Calculated properties

MoNb3La [P4/nmm] (without spin polarization) was studied in GGA-PBE, where its formation energy per atom equals 0.08 eV/atom.
Within r2SCAN meta-GGA, Zn2GeS4 [I-42m] is found to have a density ρ of 3.70 g/cm^3, an E_hull (compound itself excluded from the hull) of 7 meV/atom and an E_coh per atom of 3.39 eV/atom.
Pt/Re(0001), 150 °C was studied in our DFT code (PBE), where its center of the d band equals -2.83 eV, its min. ΔE_ex with the 2nd layer equals 0.12 eV, its adsorption energy per adsorbed CO equals -1.29 eV, its metal–CO stretching frequency for on-top CO equals 449 cm-1 and its vibrational frequency of the C–O stretch of CO on the atop site equals 2057 cm-1.
Rh6MgP4(10-11) surface [P-6m2] was studied in PET-MAD, on a structure that it relaxed and DFT didn't, where its adsorption energy of atomic nitrogen with the structure optimized and evaluated by a machine-learning potential equals 0.62 eV, its adsorption energy of atomic oxygen with the structure optimized and evaluated by a machine-learning potential equals 0.19 eV and its E_ads(N) − E_ads(O) (MLIP relaxation and energies) equals 0.43 eV.
a dilute solid solution of lead in silver held at 320 °C and −1.5 GPa was studied in VASP (PBE) (remark: positive pressure is hydrostatic tension), where its exchange barrier equals 0.308 eV, its attempt frequency ν_0 equals 1.41 THz, its activation energy E_a of the impurity diffusion coefficient equals 1.33 eV and its log10 solute diff. coeff. (cm2/s) equals -13.34.
LuTaO4 [I41/a] was studied in DD-r2SCANH with spin-orbit coupling, where its offset of the lowest direct gap above the band gap computed with DD-r²SCANH equals 0.13 eV.
Ir4YB4 [P42/n] was studied in r2SCAN meta-GGA, where its density ρ equals 13.07 g/cm^3, its E_hull (compound itself excluded from the hull) equals -16 meV/atom, its E_coh per atom equals 7.00 eV/atom and its electronic density of states at the Fermi level N(E_F) equals 0.24 per eV per atom.
Within HSE06 hybrid DFT, NaBaBi [P-62m] is found to have a calculated band gap of 0.90 eV.